DFT results

| formula | case | theory | remark | result |
|---|---|---|---|---|
| atomic H adsorbed on bare amorphous Al2O3 | coverage 0.90 per nm² | r²SCAN+rVV10 | a self-trapped state could be lower; the gap nearly closes, so it's sensitive to the cell and method; one small patch, and a learned potential made the glass | E$_{ads}$,nl (nonlocal dispersion part of the adsorption energy) -0.11 eV; zero-point energy change upon adsorption (ΔZPE) 0.30 eV; maximum harmonic frequency of the adsorbate 3735 cm-1 |
| SiH$_4$ adsorbed on the bare (110) facet of Nb | coverage 0.81 per nm², reacted: split into SiH (on Nb) and 3 × H (on Nb), 3 Si-H bonds opened | r²SCAN+rVV10 | - | E$_{ads}$,nl (nonlocal dispersion part of the adsorption energy) -0.27 eV |
| atomic H adsorbed on bare tetragonal SrTiO3(001), SrO-ended | coverage of 0.83 × 10¹⁴ cm⁻² | r²SCAN+rVV10 | a self-trapped state could be lower; the gap nearly closes, so it's sensitive to the cell and method; the real surface's reconstruction is left out; a bond of the surface opens | E$_{ads}$,nl (nonlocal dispersion part of the adsorption energy) 0.01 eV; zero-point energy change upon adsorption (ΔZPE) 0.28 eV; maximum harmonic frequency of the adsorbate 3681 cm-1 |
| atomic H adsorbed on GaN(10-10), with one F on each top Ga and one H on each top N | coverage 1.01 per nm² | r²SCAN+rVV10 | a self-trapped state could be lower; the gap nearly closes, so it's sensitive to the cell and method | E$_{ads}$,nl (nonlocal dispersion part of the adsorption energy) -0.05 eV; zero-point energy change upon adsorption (ΔZPE) 0.23 eV; maximum harmonic frequency of the adsorbate 1337 cm-1 |
| amorphous InGaZnO$_4$ bearing 6.9 OH per nm², with adsorbed F$_2$ | coverage 0.86 per nm², reacted: split into F (on Ga and Zn) and F (on Ga), 1 F-F bond opened | r²SCAN+rVV10 | one small patch, and a learned potential made the glass; the surface is metastable, as it has a lower form | E$_{ads}$,nl (nonlocal dispersion part of the adsorption energy) -0.19 eV |
| Cl2 adsorbed on bare Mo(110) | coverage 0.89 per nm², reacted: split into 2 × Cl (on Mo), 1 Cl-Cl bond opened | r²SCAN+rVV10 | - | E$_{ads}$,nl (nonlocal dispersion part of the adsorption energy) -0.33 eV |
| GeH$_4$ adsorbed on the bare (111) facet of Ir | coverage 0.98 per nm², reacted: split into GeH (on Ir) and 3 × H (on Ir), 3 Ge-H bonds opened | r²SCAN+rVV10 | - | E$_{ads}$,nl (nonlocal dispersion part of the adsorption energy) -0.38 eV |
| XeF$_2$ adsorbed on the bare (111) facet of Rh | coverage 1.01 per nm², reacted: split into Xe (on Rh) and 2 × F (on Rh), 2 Xe-F bonds opened | r²SCAN+rVV10 | - | E$_{ads}$,nl (nonlocal dispersion part of the adsorption energy) -0.38 eV |